Calculations on KZnP in P63/mmc with r2SCAN (remark: without LO-TO splitting) yield a highest Γ-point phonon frequency of 324 1/cm. With BEEF-vdW, we obtain for NbPt3 in Pm-3m (remark: without LO-TO splitting) a highest Γ-point phonon frequency of 156 1/cm. With HSE06, we obtain for Na2H2ClF3 in Pm ((001) biaxial strain, ε_∥ = +4.5%, ε_⊥ = 0) (remark: without LO-TO splitting) a highest Γ-point phonon frequency of 2619 1/cm. Calculations on MgZn2S3 in Cmc21 with PBEsol (remark: without LO-TO splitting) yield a highest Γ-point phonon frequency of 349 1/cm. Calculations on HfZrRu2Sb2 in P-4m2 with optB88-vdW (remark: without LO-TO splitting) yield a highest Γ-point phonon frequency of 192 1/cm. With r2SCAN, we obtain for Mg4Zn4S5Se3 in R3m (remark: without LO-TO splitting) a highest Γ-point phonon frequency of 406 1/cm. Calculations on PdCuIn4 in I422 with PET-OMat-S (machine-learned potential) (remark: without LO-TO splitting) yield a highest Γ-point phonon frequency of 177 1/cm. Calculations on Ca2SrWO6 in C2/m with r2SCAN+D3(BJ) (remark: without LO-TO splitting) yield a highest Γ-point phonon frequency of 817 1/cm. Calculations on GeSiS2Se2 in C2 with PBEsol (remark: without LO-TO splitting) yield a highest Γ-point phonon frequency of 513 1/cm. With MACE-MPA-0 (machine-learned potential), we obtain for TiRuRhGe in F-43m (remark: without LO-TO splitting) a highest Γ-point phonon frequency of 216 1/cm. Calculations on CaAl2Si2O8 in P-3 with MACE-MPA-0 (machine-learned potential) (remark: without LO-TO splitting) yield a highest Γ-point phonon frequency of 1135 1/cm. Calculations on Ga5AlN6 in P3m1 with PBEsol (remark: without LO-TO splitting) yield a highest Γ-point phonon frequency of 777 1/cm.